copper germanide (CuGe₂) (I4/mmm, no. 139)
functional: LAK
remark: doubtful: it includes the strain energy of another functional's geometry
energy relative to the Fmmm structure: 98.62 meV/atom

hexagonal Si₃Ta₅ (P6₃/mcm, no. 193)
functional: DFT (r2SCAN)
remark: doubtful: it includes the strain energy of another functional's geometry
energy relative to the Fmmm structure: 125.9 meV/atom